Calculated properties

| crystal | symmetry | system | functional | remark | result |
|---|---|---|---|---|---|
| WK3S4 | I-43m | - | DFT-r2SCAN | - | density of states within about 0.4 eV of the Fermi energy 0.543 states/eV per atom |
| Zn2Ag2CaBa | P-3m1 | - | r²SCAN+SOC | - | calculated bandgap energy 0.00 eV |
| Ir2TiSc | Cmmm | - | optB88-vdW | - | volume 15.9 Å3/atom |
| SnIn2I4 | C2/m | - | BEEF-vdW | doubtful: it includes the strain energy of another functional's geometry | heat of formation -0.67 eV per atom |
| AgRbTe | P6_3/mmc | - | DFT-PBEsol | - | lowest zone-center optical phonon frequency (negative if imaginary) 35.47 cm^-1 |
| MnCaCs2Br6 | P-3m1 | - | DFT-r2SCAN | without LO-TO splitting | top zone-centre optical mode 258 cm^-1 |
| RhPdNi2Ge2 | P4mm | - | DFT-PBEsol | - | bulk elastic modulus 204 GPa |
| In4Ca2SO7 | R3m | - | DFT-r2SCAN | - | εs 11.3 |
| Ti2N2S | I4/mmm | on the lattice of Hf2N2S | DFT-HSE06 | - | calculated bandgap energy 0.99 eV |
| Ir3RhCu | Cm | - | DFT-PBEsol | - | transverse sound velocity vt of the polycrystalline aggregate 3.003 km/s; elastic Debye temperature θD 418.7 K |
| hcp vanadium | - | - | DFT-PBEsol | - | density of states within about 0.2 eV of the Fermi energy 1.693 states/eV per atom; ⟨vF⟩ 3.356 10⁵ m/s; total energy with respect to the body-centered cubic phase 265.2 meV/atom |
| GaZnCoIr | F-43m | - | MS-PBEl | - | density of states within about 0.2 eV of the Fermi energy 0.314 states/eV per atom; ⟨vF⟩ 7.047 10⁵ m/s |
| GaAuTi | F-43m | lattice fixed to that of HfAuGa | DFT-HSE06 | - | calculated Eg^dir 1.241 eV |
| Si2TeS3 | C2 | - | DFT-PBEsol | - | heat of formation -0.47 eV per atom |
| cubic indium nitride | - | +1% [110] uniaxial strain | GFN1-xTB (tight binding) | - | energy relative to the unstrained structure 0.464 meV/atom; uniaxial stress (tension positive) 0.862 GPa |
| HgSn2PbTe4 | P2/m | - | DFT-r2SCAN | - | volume 31.9 Å3/atom |